DFT-r2SCAN predicts that tetragonal ScPdAu (space group I4mm, tetragonal) has a field gradient Vzz (Sc) of 0.71 ×10²¹ V/m², a field gradient's asymmetry (Sc) of 0.00, a quadrupole coupling size (Sc) of 3.77 MHz, a highest NQR line (Sc) of 0.808 MHz, a field gradient Vzz (Pd) of -6.44 ×10²¹ V/m² and a field gradient's asymmetry (Pd) of 0.00.